Computed values

When GaNaGeSe4 [#82] is calculated with HSE06, the average volume per atom is 28.3 A^3/atom.
We ran M06-SX on Cd2LaZn3 [P6/mmm] (on the lattice of Mg2LaZn3) and found that its near-Fermi-level density of states (DOS, window half-width ≈ 0.2 eV) is 0.263 states/eV per atom.
When trigonal GST-147 (ε = +1.5% along [11-20], all other strain components zero) is calculated with rVV10 (remark: without LO-TO splitting), the highest Γ-point phonon frequency is 156 cm-1.
We ran HSE06 on titanium tantalum aluminum carbide (Ti3TaAl2C2) [#156] and found that its near-Fermi-level density of states (DOS, window half-width ≈ 0.2 eV) is 0.252 states/eV per atom.
When samarium osmium germanide (SmOsGe3) [#107] is calculated with PET-OMat-S (machine-learned potential), the single-crystal elastic constant C44 is 35.88 GPa, the polycrystalline Poisson's ratio ν (Hill average) is 0.328, the isotropic aggregate V_P is 4.064 km/s, the transverse sound velocity v_t of the polycrystalline aggregate is 2.057 km/s and the Debye characteristic temperature from elastic data is 252.8 K.
In the lab, CsBiS2 (β, CsSbS2 type, P21/c) shows a band gap of 1.43 eV. We ran PBEsol0 on CsBiS2 [R3m] and found that its calculated energy band gap is 2.42 eV.
We ran r2SCAN0 on ScO2 (scandium dioxide) [#12] and found that its calculated minimum vertical band gap is 6.516 eV.
When strontium tin arsenide (Sr4SnAs) [#63] is calculated with LDA, the enthalpy of formation is -0.73 eV/atom.
We ran PBEsol on Sr3Ti2ZrO9 [P-3m1] (+1.2% biaxial strain in the (0001) plane) and found that its lowest zone-center optical phonon frequency (negative if imaginary) is -66.78 cm-1, its mean clamped-ion dielectric constant is 5.653, its orientationally averaged refractive index in the long-wavelength limit is 2.378 and its signed birefringence (n_ε − n_ω) is -0.020.
We ran SevenNet-l3i5 (machine-learned potential) on Zr6CuGa intermetallic [#200] and found that its VRH shear modulus G is 24.65 GPa, its isotropic Young's modulus in the Voigt–Reuss–Hill (VRH) scheme is 67.97 GPa, its single-crystal elastic constant C11 is 149.6 GPa, its single-crystal elastic constant C12 is 65.13 GPa, its single-crystal elastic constant C44 is 16.92 GPa and its polycrystalline Poisson's ratio ν (Hill average) is 0.379.
We ran MACE-MPA-0+D3(BJ) (machine-learned potential) on La2AlInO6 [P21/c] (remark: without LO-TO splitting) and found that its highest Γ-point phonon frequency is 657 cm-1.
When scandium titanium gallium carbide (Sc2TiGaC) [#123] is calculated with r2SCAN, the a-axis length is 4.431 Å, the unit-cell edge length c is 4.207 Å, the theoretical density is 4.412 g/cc and the mean NN distance is 2.339 Å.
When MgPb5ZnTe7 [R3m] (on the lattice of MgCd5ZnTe7) is calculated with MACE-MPA-0 (machine-learned potential), the lowest zone-center optical phonon frequency (negative if imaginary) is -32.03 cm-1.
We ran MACE-MPA-0 (machine-learned potential) on Pb2HgI3Cl [#8] and found that its average volume per atom is 54.3 A^3/atom.
We ran r2SCAN+SOC on Cs4ZnSb2 [R-3m] and found that its calculated minimum vertical band gap is 1.281 eV.
When TiTaWMo intermetallic [#47] is calculated with r2SCAN, the room-temperature resistivity is 15.6 μΩ cm.